r²SCAN run on Zr₂SbP (P6₃/mmc) finished: G-modulus = 72 GPa, Young's modulus = 181 GPa
the study of doping limits (r²SCAN, against HSE06's band edges) run on BaSm₄Si₃O₁₂Se (P6₃) finished: n-type doping limit (E_CBM − E_F) = 1.32 eV, p-type pinning energy relative to the VBM = 1.68 eV
r²SCAN run on CaLaGa₃O₇ (Cmm2) finished: theoretical density = 4.99 g cm⁻³, ΔE vs. competing phases = 2 meV atom⁻¹, cohesive energy (E_coh) = 5.54 eV per atom
the study of a defect (r²SCAN, against HSE06's band edges) run on CuZn2AlTe4 (I-42m), Mn on Al's site finished: formation energy of the defect with the Fermi level at mid-gap, under growth conditions that favour it = -0.29 eV
r²SCANh run on Mg8SnGe7As12P4 (P1) finished: average volume per atom = 24.2 Å³ per atom
r²SCANh run on Be16Ge8Si7CP32 (I-4) finished: calculated band-gap energy = 1.58 eV
r²SCAN+rVV10 run on CuAlP₂Se₆ (P312) finished: magnetic moment = 0.00 μB per atom
DFT-LDA run on Ti5Rh6Al (Immm), (121) surface finished: work function φ = 4.27 eV
r²SCAN run on TaSi (Cmcm) finished: theoretical density = 11.48 g cm⁻³, ΔE vs. competing phases = 139 meV atom⁻¹, cohesive energy (E_coh) = 6.75 eV per atom, DOS at E_F = 0.47 per eV per atom
r²SCAN+rVV10 run on KLuTe2 (R-3m) finished: bulk modulus = 34 GPa
r²SCAN run on Si₃As₄ (P4̄3m) finished: G-modulus = 46 GPa, Young's modulus = 113 GPa
the study of a defect (r²SCAN+rVV10, against HSE06's band edges) run on As2Te2S (R-3m), interstitial Al finished: formation energy of the defect with the Fermi level at mid-gap, under growth conditions that favour it = 1.77 eV, midgap interstitial formation energy E_form relative to the elemental phase = -0.92 eV
r²SCAN run on Zr5Au3 (P4/mmm), (118) surface finished: work function φ = 3.50 eV
G0W0 with the Bethe-Salpeter equation (from r²SCAN) run on potassium hafnium fluoride (K₂HfF₆) (C2/c) (remark: estimated for the indirect exciton, with the direct one at 8.34 eV) finished: calculated G0W0+BSE optical gap = 8.20 eV
DFT-LDA run on ScHf₅N₅ (C2/m), (101) surface plane finished: work function φ = 2.95 eV
r²SCAN run on Ti₈C₃N₄ (C2/m) finished: magnetic moment = 0.00 μB per atom
r²SCAN run on LaPd2Au4 (I4/mmm) finished: G-modulus = 35 GPa, Young's modulus = 97 GPa
r²SCAN+U+rVV10 run on SrCuO2(O2) (P-1) finished: magnetic moment = 0.00 μB per atom
r²SCAN run on Ti₄Zn₃Ga (Pmmm), (112) surface plane finished: work function φ = 4.40 eV
r²SCAN+rVV10 run on calcium ferrite-type CaAl₂O₄ (Pnma), (111) surface plane finished: γ_surf = 1.99 J m⁻²
r²SCAN run on Sr₃PaO₆ (P2₁/c) finished: formation energy from the elements = -3.20 eV per atom
r²SCAN run on La₃VO₆ (Cmc2₁) finished: G-modulus = 44 GPa, Young's modulus = 117 GPa
r²SCAN+rVV10 run on Cd2ZnTe3 (Cc) finished: bulk modulus = 46 GPa
r²SCAN run on β-Rb2CO3 (Pnma), (010) surface finished: γ_surf = 0.20 J m⁻²